We ran hybrid DFT (HSE06) on the (010) surface of Hg2Zn2STe3 (Cm) (8.7 Å film) and found that its calculated smallest direct gap is 1.920 eV. When the (11-20) surface plane of CsClF6 (R-3m) (11.4 Å film) is calculated with DFT (PBEsol), the calculated smallest direct gap is 3.111 eV. When the (001) surface of GaP (P42/mnm) (7.7 Å film) is calculated with HSE12s, the calculated smallest direct gap is 2.359 eV. In the lab, bulk GaP (zincblende, F-43m) shows a smallest direct gap of 2.78 eV (300 K, at zone centre). When a (001)-oriented slab of AuBiO2 (about 12 Å thick (on the ordered crystal's own axes), with Y for the outermost Bi) is calculated with DFT (PBEsol), the calculated smallest direct gap is 2.205 eV. We ran r2SCAN+D3(BJ) on the (110) surface of ZnCN2 (I-42d) (9.3 Å film) and found that its calculated smallest direct gap is 3.984 eV. When Sn2InSbSe5 (Cmc21) is calculated with hybrid DFT (HSE06), the calculated smallest direct gap is 1.414 eV. We ran HSEsol+SOC on Ga4AlP3Sb2 (Cm) and found that its calculated smallest direct gap is 1.262 eV and its hole mass (harmonic mean over directions) is 0.182 m_e. We ran HISS on the (001) surface plane of Sr2CrN3 (P-1) (6.0 Å film) and found that its calculated smallest direct gap is 2.964 eV.